DFT-r2SCAN run on Rh2Cu (No. 164) finished: shear modulus = 115 GPa, Young's modulus = 296 GPa
DFT-r2SCAN run on Ag2HgSnTe3S (No. 8) finished: shear modulus = 13 GPa, Young's modulus = 36 GPa
DFT-r2SCAN run on ZrAl8C7 (R-3m) finished: shear modulus = 131 GPa, Young's modulus = 315 GPa
DFT-r2SCAN run on Pt5Cu2Si (No. 55) finished: shear modulus = 56 GPa, Young's modulus = 157 GPa
DFT-r2SCAN run on Gd3Te4 (No. 12) finished: shear modulus = 25 GPa, Young's modulus = 60 GPa
DFT-r2SCAN run on TbPd5In2 (No. 139) finished: shear modulus = 51 GPa, Young's modulus = 137 GPa
r2SCAN+rVV10 run on GeNbSe6 (No. 2) finished: shear modulus = 19 GPa, Young's modulus = 48 GPa
DFT-r2SCAN run on hexagonal close-packed Ru finished: shear modulus = 209 GPa, Young's modulus = 520 GPa; vs observed: shear modulus 170 GPa (296 K), Young's modulus 413.7 GPa (annealed)